Computed values

When NaLi2IrCl6 in R3 is calculated with r²SCAN + spin-orbit coupling, the spin-splitting energy ΔE (VB) is 22 meV and the conduction-band spin splitting is 10 meV. We ran r²SCAN + spin-orbit coupling on tetragonal Na2WS4 in I-42m and found that its spin-splitting energy ΔE (VB) is 0.00 meV and its conduction-band spin splitting is 0.00 meV. When trigonal Cs3P2Cl9 in P-3m1 is calculated with r²SCAN + spin-orbit coupling, the spin-splitting energy ΔE (VB) is 0.00 meV, the valence-band spin-splitting constant is 0.00 eV Å, the conduction-band spin splitting is 0.00 meV and the coefficient α of the linear-in-k spin splitting in the conduction band is 0.00 eV Å. When monoclinic C17H15BrO2 in P2_1 is calculated with r²SCAN + spin-orbit coupling, the spin-splitting energy ΔE (VB) is 0.00 meV and the conduction-band spin splitting is 0.00 meV. We ran r²SCAN + spin-orbit coupling on orthorhombic SrTiSi2O7 in Cmcm and found that its spin-splitting energy ΔE (VB) is 0.00 meV, its valence-band spin-splitting constant is 0.00 eV Å, its conduction-band spin splitting is 0.00 meV and its coefficient α of the linear-in-k spin splitting in the conduction band is 0.00 eV Å. We ran r²SCAN + spin-orbit coupling on orthorhombic MgPt3O6 in Cmmm and found that its spin-splitting energy ΔE (VB) is 0.00 meV, its valence-band spin-splitting constant is 0.00 eV Å, its conduction-band spin splitting is 0.00 meV and its coefficient α of the linear-in-k spin splitting in the conduction band is 0.00 eV Å. We ran r²SCAN + spin-orbit coupling on tetragonal KTaF6 in P4_2/mcm and found that its spin-splitting energy ΔE (VB) is 0.00 meV, its valence-band spin-splitting constant is 0.00 eV Å, its conduction-band spin splitting is 0.00 meV and its coefficient α of the linear-in-k spin splitting in the conduction band is 0.00 eV Å. We ran r²SCAN + spin-orbit coupling on cubic double perovskite Sr2CdWO6 and found that its spin-splitting energy ΔE (VB) is 0.00 meV, its valence-band spin-splitting constant is 0.00 eV Å, its conduction-band spin splitting is 0.00 meV and its coefficient α of the linear-in-k spin splitting in the conduction band is 0.00 eV Å. When Ag5I4Cl in R3m is calculated with r²SCAN + spin-orbit coupling, the spin-splitting energy ΔE (VB) is 0.00 meV and the conduction-band spin splitting is 0.00 meV. When monoclinic InGa2Te3 in C2/m is calculated with r²SCAN + spin-orbit coupling, the spin-splitting energy ΔE (VB) is 0.00 meV, the valence-band spin-splitting constant is 0.00 eV Å, the conduction-band spin splitting is 0.00 meV and the coefficient α of the linear-in-k spin splitting in the conduction band is 0.00 eV Å. When cubic PtSiS in P2_13 is calculated with r²SCAN + spin-orbit coupling, the spin-splitting energy ΔE (VB) is 83 meV and the conduction-band spin splitting is 10 meV. We ran r²SCAN + spin-orbit coupling on trigonal Sc3SeBr4Cl3 in P3m1 and found that its spin-splitting energy ΔE (VB) is 8 meV and its conduction-band spin splitting is 0.00 meV. When BaPb(CO3)2 in C2/c is calculated with r²SCAN + spin-orbit coupling, the spin-splitting energy ΔE (VB) is 0.00 meV, the valence-band spin-splitting constant is 0.00 eV Å, the conduction-band spin splitting is 0.00 meV and the coefficient α of the linear-in-k spin splitting in the conduction band is 0.00 eV Å. We ran r²SCAN + spin-orbit coupling on rhombohedral GeF3 in R-3 and found that its spin-splitting energy ΔE (VB) is 0.00 meV, its valence-band spin-splitting constant is 0.00 eV Å, its conduction-band spin splitting is 0.00 meV and its coefficient α of the linear-in-k spin splitting in the conduction band is 0.00 eV Å. We ran r²SCAN + spin-orbit coupling on Tl2Ba(CO3)2 in R-3m and found that its spin-splitting energy ΔE (VB) is 0.00 meV, its valence-band spin-splitting constant is 0.00 eV Å, its conduction-band spin splitting is 0.00 meV and its coefficient α of the linear-in-k spin splitting in the conduction band is 0.00 eV Å. When C13H13F2IN2 in P-1 is calculated with r²SCAN + spin-orbit coupling, the spin-splitting energy ΔE (VB) is 0.00 meV, the valence-band spin-splitting constant is 0.00 eV Å, the conduction-band spin splitting is 0.00 meV and the coefficient α of the linear-in-k spin splitting in the conduction band is 0.00 eV Å. We ran r²SCAN + spin-orbit coupling on K3NO4 in Pnma and found that its spin-splitting energy ΔE (VB) is 0.00 meV, its valence-band spin-splitting constant is 0.00 eV Å, its conduction-band spin splitting is 0.00 meV and its coefficient α of the linear-in-k spin splitting in the conduction band is 0.00 eV Å. We ran r²SCAN + spin-orbit coupling on CaSnCl4 in C2/m and found that its spin-splitting energy ΔE (VB) is 0.00 meV, its valence-band spin-splitting constant is 0.00 eV Å, its conduction-band spin splitting is 0.00 meV and its coefficient α of the linear-in-k spin splitting in the conduction band is 0.00 eV Å. When trigonal CsKSnF6 in P312 is calculated with r²SCAN + spin-orbit coupling, the spin-splitting energy ΔE (VB) is 0.00 meV and the conduction-band spin splitting is 0.00 meV. We ran r²SCAN + spin-orbit coupling on Cs2SrCd2O4 in C2/m and found that its spin-splitting energy ΔE (VB) is 0.00 meV, its valence-band spin-splitting constant is 0.00 eV Å, its conduction-band spin splitting is 0.00 meV and its coefficient α of the linear-in-k spin splitting in the conduction band is 0.00 eV Å. We ran r²SCAN + spin-orbit coupling on monoclinic Rb2LiBO3 in C2 and found that its spin-splitting energy ΔE (VB) is 3 meV and its conduction-band spin splitting is 0.00 meV. When monoclinic Ba4AsNI2 in P2/m is calculated with r²SCAN + spin-orbit coupling, the spin-splitting energy ΔE (VB) is 0.00 meV, the valence-band spin-splitting constant is 0.00 eV Å, the conduction-band spin splitting is 0.00 meV and the coefficient α of the linear-in-k spin splitting in the conduction band is 0.00 eV Å. When 2H-MoSeS in P6_3mc is calculated with r²SCAN + spin-orbit coupling, the spin-splitting energy ΔE (VB) is 0.00 meV and the conduction-band spin splitting is 8 meV. We ran r²SCAN + spin-orbit coupling on monoclinic PbSnV2O8 in C2/m and found that its spin-splitting energy ΔE (VB) is 0.00 meV, its valence-band spin-splitting constant is 0.00 eV Å, its conduction-band spin splitting is 0.00 meV and its coefficient α of the linear-in-k spin splitting in the conduction band is 0.00 eV Å. When trigonal LiBaGaF6 in P312 is calculated with r²SCAN + spin-orbit coupling, the spin-splitting energy ΔE (VB) is 30 meV and the conduction-band spin splitting is 0.00 meV. We ran r²SCAN + spin-orbit coupling on tetragonal FrAgO in I4/mmm and found that its spin-splitting energy ΔE (VB) is 0.00 meV, its valence-band spin-splitting constant is 0.00 eV Å, its conduction-band spin splitting is 0.00 meV and its coefficient α of the linear-in-k spin splitting in the conduction band is 0.00 eV Å. When K3YV2O8 in P-3m1 is calculated with r²SCAN + spin-orbit coupling, the spin-splitting energy ΔE (VB) is 0.00 meV, the valence-band spin-splitting constant is 0.00 eV Å, the conduction-band spin splitting is 0.00 meV and the coefficient α of the linear-in-k spin splitting in the conduction band is 0.00 eV Å. We ran r²SCAN + spin-orbit coupling on tetragonal Ba3Sc2S6 in I4/mmm and found that its spin-splitting energy ΔE (VB) is 0.00 meV, its valence-band spin-splitting constant is 0.00 eV Å, its conduction-band spin splitting is 0.00 meV and its coefficient α of the linear-in-k spin splitting in the conduction band is 0.00 eV Å. When Ca3TeO6 in R-3 is calculated with r²SCAN + spin-orbit coupling, the spin-splitting energy ΔE (VB) is 0.00 meV, the valence-band spin-splitting constant is 0.00 eV Å, the conduction-band spin splitting is 0.00 meV and the coefficient α of the linear-in-k spin splitting in the conduction band is 0.00 eV Å. We ran r²SCAN + spin-orbit coupling on monoclinic CsAgCaCl4 in P2_1/m and found that its spin-splitting energy ΔE (VB) is 0.00 meV, its valence-band spin-splitting constant is 0.00 eV Å, its conduction-band spin splitting is 0.00 meV and its coefficient α of the linear-in-k spin splitting in the conduction band is 0.00 eV Å. When Rb3Cl2F in Immm is calculated with r²SCAN + spin-orbit coupling, the spin-splitting energy ΔE (VB) is 0.00 meV, the valence-band spin-splitting constant is 0.00 eV Å, the conduction-band spin splitting is 0.00 meV and the coefficient α of the linear-in-k spin splitting in the conduction band is 0.00 eV Å. We ran r²SCAN + spin-orbit coupling on tetragonal MgCuAs in P4/nmm and found that its spin-splitting energy ΔE (VB) is 0.00 meV, its valence-band spin-splitting constant is 0.00 eV Å, its conduction-band spin splitting is 0.00 meV and its coefficient α of the linear-in-k spin splitting in the conduction band is 0.00 eV Å.